Calculated properties

r2SCAN+rVV10 run on AuCu3-type YIn₃ (space group Pm3̄m, cubic) finished: density of states within about 0.2 eV of the Fermi level = 0.454 states/eV per atom